Calculated properties

Within HSE06, triclinic In3Ga3TeSe5Cl6 (space group P1, no. 1) is found to have a calculated minimum direct band gap of 3.29 eV, a mass per unit volume of 3.75 g cm⁻³ and an energy above the convex hull of competing phases of 14 meV/atom. Within HSE06, tetragonal TlYSe4 (space group I4/mcm, no. 140) is found to have a calculated minimum direct band gap of 2.23 eV.